First-principles data

Crystal; Symmetry; System; Theory; Remark; Result
magnesium monoxide; -; defect pair of a Li-for-Mg substitution and an O vacancy, charge 0, spin 1/2, about C4v symmetry, nucleus: O with 6 Mg at 2.09 to 2.13 Å, 3.67 Å from the atom with the most spin, mean of 4 alike; DFT-HSE06; -; "isotropic ¹⁷O HFCC -15.3 MHz; anisotropic part b of the ¹⁷O hyperfine interaction (A∥ = a_iso + 2b) -2.83 MHz; CQ(¹⁷O) -0.56 MHz; η_EFG 0.79; N↑ − N↓ in the atom's Voronoi cell 0.018 electrons; atomic s spin population ρs (PAW sphere) 0.002 electrons"
near-interfacial V_O in an amorphous ZrO2/SiO2 bilayer, both layers amorphous; -; 1.4 Å into the amorphous SiO2 from interface 2, at a site bonded to 2 Si + 1 Zr; DFT-HSE06; "one site in one model; this method missed its lab check"; spacing of the (q/q−1) and (q+1/q) charge transition levels, U_eff = ε(q/q−1) − ε(q+1/q), at q = +1 -1.11 eV
a-InGaZnO (In:Ga:Zn = 1:2:1); -; "O atom (neighbours Ga at 1.82 Å (which has 4 O), Ga at 1.88 Å (4 O), Zn at 2.03 Å (5 O); 3.13 Å from the defect) at an O vacancy (charge 0; the missing O was bonded to 2 Ga and 1 Zn; nearest metals Ga at 1.6 Å, Ga at 1.9 Å, Zn at 2.6 Å, Ga at 3.0 Å and Ga at 3.1 Å)"; LAK ΔSCF on r2SCAN geometries; "not checked against measurements; a learned potential made the glass"; ΔBE(O 1s) relative to the O mean in the defect-free film 0.16 eV
one Si_Ti substitutional defect at 0.2 Å depth under the TiN(100) surface; -; -; BEEF-vdW on rescaled rev-vdW-DF2 geometries; "the same calculation in rev-vdW-DF2 missed its lab check on pure metals; reference state: run without spin, though it may be magnetic"; energy of segregation from the corresponding site 4.2 Å deep to this site (negative if favorable) -0.23 eV
cubic gallium monoarsenide; F-43m; C on Ga's site at the As core of the Frank partial of vacancy type, Burgers vector 1/3⟨111⟩, line along ⟨110⟩, fault plane (111), lowest core structure found, one defect per 16.0 Å of line; DFT-r2SCAN; -; "shortest interatomic distance from C in the bulk crystal (charge state +1) 2.11 Å; Löwdin charge of C in the bulk, charge state +1 -0.46 e"
the aqueous cleavage of the Sc-N bond of Sc(OH)2(H2O)-NHSc(OH)2(H2O) (a cluster model of ScN) by HF2⁻; -; 3 further explicit waters, etchant at 1 mol/L, a path on which the metal first binds the new group; r2SCAN-D4/SMD//B3LYP-D4; "this method missed its lab check; the change with temperature is unreliable; the metal has fewer neighbors than in many solids, so may react far more easily than its film; the metal may hold too few waters; ωB97M-V's barriers on metals are below measured ones; forms with a further bridge, which can be much lower, were left out"; decadic logarithm of the Eyring–Polanyi rate per bond in s⁻¹ at 80 °C with etchant at 1 mol dm⁻³ 7.8
wurtzite AlN; P63mc; Ag on Al's site, net spin 2 μB at charge 0 and 1 μB at charge -1; DFT-r2SCAN; such energies were too low in their lab check; "Eem^vert (e⁻ capture, initial q = 0) 3.08 eV; vertical electron photoionization energy of the defect in charge state -1 4.03 eV; vertical luminescence energy for valence-band hole capture, initial defect charge -1 0.88 eV; vertical photoionisation energy for hole release from charge state 0 1.83 eV"
(101)-oriented alpha-cristobalite SiO2 with a silanol number of 4.9 OH/nm2 (all single silanols); -; "reaction Ga-O-H* + InMe3 → Ga-O-InMe2* + CH4 (next cycle's ligand exchange; following O-H* + GaMe3 → O-GaMe2* + CH4 and then O-GaMe2* + H2O → O-GaMe(OH)* + CH4 and then O-GaMe(OH)* + H2O → O-Ga(OH)2* + CH4; the grafted Ga is bonded to one O and one OH of the surface), 1.63 nm² cell"; rev-vdW-DF2//r2SCAN+rVV10; "not checked against measurements; the reference surface relaxed to a lower form; the starting fragment isn't quite the equation's"; "E(pre-reaction complex) − E(surface) − E(gas-phase reactant) -0.86 eV; reaction energy with reactants and products at infinite separation -1.72 eV; net energy change for adsorption plus surface reaction, starting from separated reactants and excluding product desorption -1.69 eV; gaseous product desorption energy -0.03 eV"
gallium mononitride; -; defect pair of a Cd-for-Ga substitution and a Mg-for-Ga substitution, charge 0, spin 1, about Cs symmetry, nucleus: N with 3 Ga at 1.95 to 1.96 Å and 1 Cd at 2.21 Å, 3.61 Å from the atom with the most spin; r2SCAN on HSE06 geometries; in a test radical the isotropic part was over 25% off the all-electron value; "¹⁴N Fermi contact hyperfine constant 8.96 MHz; ¹⁴N dipolar HFCC A_dip (A∥ = A_iso + 2A_dip) 6.54 MHz"
α-aluminum(III) oxide; -; defect pair of a Mg-for-Al substitution and an O vacancy, net spin 0 μB at charge +1 and 1 μB at charge 0; DFT-r2SCAN; "from an extrapolated curve; such barriers missed their lab check, and real ones can be far lower"; height of the crossing point above the initial-state minimum in the configuration coordinate diagram, electron capture at q = +1 1.17 eV
near-interfacial V_O in an amorphous HfO2/In2O3 bilayer, both layers amorphous; -; 3.7 Å into the amorphous In2O3 from interface 1, at a site bonded to 3 In; DFT-HSE06; "one site in one model; one charge is only metastable; the glass itself may hold the carrier; a lower structure may be missing; this method missed its lab check"; "trap energy ET − EV for the +2/0 transition, with respect to the a-HfO2 valence band 2.31 eV; CTL (+2/0) depth below the a-HfO2 CBM 3.25 eV"
cubic cobalt monosilicide; P2_13; randomly placed interstitial C atoms, 6.2 per 100 lattice sites, begun with parallel moments; DFT-PBEsol; "the interstitials may not be on their most stable site; a cell changed shape, which a film might not allow; not fully relaxed"; "mean absolute local magnetic moment 0.00 μ_B; largest local magnetic moment magnitude 0.01 μ_B"
(111) surface of CdF2; -; reaction Cd(acac)2* → Cd vacancy + Cd(acac)2(g) at a top Cd atom (originally bonded to 7 F), 1.50 nm² cell; r2SCAN+rVV10; not checked against measurements; E_des(etch product) 3.90 eV
H-terminated Si(100)-(2×1) with one H per dimer atom; -; reaction Si-H* + SbCl3 → Si-SbCl2* + HCl (ligand exchange on a hydrogen-ended surface), 1.18 nm² cell; transition-state theory on HSE06-D3(BJ)//r2SCAN+rVV10; "not checked against measurements; a lower path may exist"; "log10 of the rate constant in s⁻¹ from the adsorbed state at 300 °C -3.1; log10 of the rate constant in s⁻¹ from the adsorbed state at 400 °C -0.7"
perovskite-type NaTaO3; -; (111) film at -2% biaxial strain, space group P21/c, pseudocubic axes a ≤ b ≤ c, single domain at 0 K and fixed strain; DFT (LDA); "the same calculation in r2SCAN+rVV10 missed its lab check; the soft mode is very sensitive to the pseudopotentials"; "mean zero-frequency dielectric permittivity ε(0) 85.1; static dielectric constant εs normal to the film plane 106; static k-value in the a direction 78.9; static dielectric constant along b 88.3; total (ionic + electronic) dielectric constant in the c direction 88.3"
amorphous indium zinc oxide with an atomic In:Zn ratio of 1:1; -; "Zn atom (bonded to 4 O; 3.26 Å from the defect) at an O vacancy with one H 4.1 Å away (charge -1; as H on metal; the missing O was bonded to 2 In and 2 Zn; the metals nearest to the vacant site are Zn at 1.6 Å, In at 1.8 Å, In at 2.5 Å, In at 3.1 Å and Zn at 3.3 Å)"; DFT-r2SCAN; "not checked against measurements; a learned potential made the glass; metals trap two of the electrons, and in HSE06 such forms are almost never as stable as charge +1; without the cell's charged background, about 0.2 eV higher per unit of positive charge; with the core hole its sign may differ"; "Zn 1s binding energy shift in the initial-state approximation, relative to the Zn mean in the pristine film -0.42 eV; Zn 1s BE shift (initial state only, same atom, defective minus pristine) -0.01 eV"
amorphous indium gallium oxide with an atomic In:Ga ratio of 2:1; -; "In atom (bonded to 6 O; to 5 O without the defect; 2.76 Å from the defect) at interstitial H (charge +1; as a hydroxyl; nearest metals In at 2.3 Å, In at 2.5 Å, In at 2.8 Å, In at 2.8 Å and In at 2.8 Å)"; HSE06 on r2SCAN geometries; "such values missed their lab check, which had only other elements; a learned potential made the glass"; quadrupole coupling constant C_Q of ¹¹⁵In 284 MHz
slab model of the tetragonal Hf0.5Zr0.5O2 (112) surface (P42/nmc, free-standing, 8 cation layers); -; indexed on a 3.6 × 3.6 × 5.2 Å cell, Hf and Zr in alternate planes, with 2 H2O taken up on each face per 37 Å² cell; r2SCAN+rVV10; "not checked against measurements; it may have no barrier to the lower form; sensitive to the arrangement of H; only metastable"; "⟨d_bond⟩ in cation layer 7 from the higher-E_vac face 2.114 Å; ⟨d_bond⟩ in cation layer 8 from the higher-E_vac face 2.147 Å"
reaction Zr(N(CH3)2)3(Cp)* + H* → Zr(N(CH3)2)3* + CpH* on Al-terminated D023-ZrAl3(110); -; -; harmonic transition-state theory on rev-vdW-DF2; "this method missed its lab check on barriers; a lower path, on which other bonds change too, may exist; a lower minimum lies just before the saddle"; "log10 of the forward rate constant in s⁻¹ at 200 °C, per site at unit coverages -1.4; log10 of the forward rate constant in s⁻¹ at 300 °C, per site at unit coverages 1.0; log10 of the forward rate constant in s⁻¹ at 400 °C, per site at unit coverages 2.6"
amorphous form of InGaZnO4; -; "In atom (bonded to 6 O; 3.83 Å from the defect) at an O vacancy with one H 2.3 Å away (charge +1; as H on metal; the missing O was bonded to 1 In, 1 Ga and 2 Zn; the metals nearest to the vacant site are Ga at 2.0 Å, Zn at 2.2 Å, Zn at 2.4 Å, In at 3.0 Å and Ga at 3.1 Å)"; DFT-r2SCAN; "not checked against measurements; a learned potential made the glass; without the cell's charged background, about 0.2 eV higher per unit of positive charge; with the core hole its sign may differ"; "In 1s binding energy shift in the initial-state approximation, relative to the In mean in the pristine film -0.21 eV; In 1s BE shift (initial state only, same atom, defective minus pristine) 0.26 eV"
hexagonal tungsten monocarbide; P-6m2; WC-type structure, in shear on (11-22) along [11-2-3], other stresses relaxed; RPBE; -; "τ_true(γ = 21%) 48.4 GPa; τ_true(γ = 24.5%) 52.1 GPa; τ_true(γ = 28%) 53.5 GPa; τ_true(γ = 31.5%) 51.7 GPa"
surface reaction Mo(PF3)4(ads) → Mo(PF3)3(ads) + PF3(ads) on Mo/N-terminated β-Mo2N(001); -; -; RPBE//rev-vdW-DF2; -; activation energy from the adsorbed reactant 0.28 eV
β-Si3N4(10-10) with 4.5 NH2 and 4.5 NH per nm²; -; band of the Si-N stretch of NH2 bonded to Si (3 modes per cell), 1.3 nm² cell; rev-vdW-DF2; not checked against measurements; out-of-plane IR intensity per cell 190 km/mol
m-hafnium(IV) oxide; -; defect pair of a Mg-for-Hf substitution and an O vacancy, on the O site with 3 Hf neighbours at a mean 2.08 Å, net spin 0 μB at charge 0 and 1 μB at charge -1, in a metastable form at charge 0; r2SCAN + one-dimensional multiphonon theory with HSE06 coupling; such values missed their lab check badly, and real capture can be far faster; direct nonradiative multiphonon electron capture cross section at T = 300 K, initial charge state 0 2.3e-15 cm²
a-InGaZnO (In:Ga:Zn = 5:1:3); -; "O atom (bonded to 3 In and 1 Zn; 3.86 Å from the defect) at an O vacancy holding two H (charge +2; as one H on metal and a hydroxyl; the missing O was bonded to 2 In, 1 Ga and 1 Zn; nearest metals In at 2.2 Å, Zn at 2.2 Å, In at 2.3 Å, Ga at 2.3 Å and In at 3.4 Å)"; DFT-r2SCAN; "such values missed their lab check; a learned potential made the glass"; "C_Q(¹⁷O) -2.85 MHz; quadrupolar asymmetry 0.65"
aqueous-phase oxidation of the Si-Si bond of SiH3-SiH3 (Si cluster model) by HO2⁻; -; no further explicit waters, etchant at 1 mol/L, an alternative to the lowest path found, multistep oxidation; PBE0-D3(BJ)/SMD//B3LYP-D4; "this method missed its lab check; with so few waters the barrier may be far off"; Gibbs energy of activation at 25 °C taken as the largest increase from the reactants or any preceding minimum 31.5 kJ/mol
Si2Cl6(ad) → 2 SiCl3(ad) on Si-terminated NbSi2(10-12), precovered with 16.9 Nb per nm²; -; 1.53 nm² cell; rev-vdW-DF2; "this method missed its lab check on clean surfaces' barriers; the surface itself rearranges; the layer rearranges into a lower form than its reference; the layer is metastable; only an estimate, as no saddle converged; a reactant or product has no intact minimum"; ETS relative to the gas-phase reactant -1.91 eV
amorphous In-Zn oxide (In:Zn = 1:2); -; "O atom (bonded to 2 In and 1 Zn; to 2 In and 2 Zn without the defect; 3.92 Å from the defect) at an O vacancy holding one H (charge +1; as H on metal; the missing O was bonded to 2 In and 1 Zn; nearest metals Zn at 1.8 Å, In at 2.0 Å, In at 2.3 Å, In at 3.2 Å and Zn at 3.5 Å)"; LAK on r2SCAN geometries; "such values missed their lab check; a learned potential made the glass; the sign means little, as η is near 1"; C_Q(¹⁷O) 3.76 MHz
hydroxylated m-ZrO2(-111) slab with 4.5 bridge-bonded OH per nm² of surface; -; "surface Zr atom (bonded to 6 O, and to F of the adsorbate; 1.5 Å below the adsorbate-free surface's top heavy atom) beside intact adsorbed ClF3, coverage 0.75 per nm²"; HSE06 ΔSCF on r2SCAN+rVV10 geometries; "its lab check passed, but had no case like this; its calibration, in a metal, may not carry over; at best metastable, as a reacted form is lower; less sure for a transition metal in a compound"; EB(Zr 3d5/2) (adsorbate-free surface E_vac = 0, calibrated to one experimental line) 186.07 eV
wurtzite CdS, space group P6₃mc (No. 186), doped with I at 2.78% of the S sites (5.5×10^20 cm^-3); -; periodic array of neutral dopants, at the undoped r2SCAN+rVV10 lattice, no spin-orbit coupling; HSE06 on r2SCAN geometries; not checked against measurements; "Fermi level relative to the conduction band minimum in the rigid-band model of the undoped host with the same number of electrons 0.954 eV; N(EF) of the undoped host with rigid bands filled to the same electron concentration 1.2e+21 per eV per cm³"
m-HfO2(001) on a-SiO2; -; "O atom (bonded to 1 H at 0.97 Å and 2 Hf at 2.03 to 2.18 Å; bonded to the added H; 0.1 Å into the monoclinic HfO2 from the interface) at an O vacancy with added 2 H (charge +4; 0.5 Å into the amorphous SiO2 from the interface) in a stack"; r2SCAN ΔSCF on HSE06 geometries; "atoms' shifts narrowly missed their lab check; one small model of the interface; atoms move off their sites; the passivant doesn't stay bonded at the defect"; EB(O 1s) − mean EB(O 1s, interior of defect-free monoclinic HfO2) 2.94 eV
β-gallium sesquioxide; -; defect pair of a N-for-O substitution and an O vacancy, on the O site with 3 Ga neighbours at a mean 1.91 Å and the O site with 4 Ga neighbours at a mean 2.01 Å, net spin 0 μB at charge +1 and 1 μB at charge 0, in a metastable form at charge +1; DD-r2SCAN; one charge is never the lowest (negative U); "transition level ε(0/+) measured from the VBM 4.18 eV; transition level ε(0/+) measured down from the CBM 1.36 eV"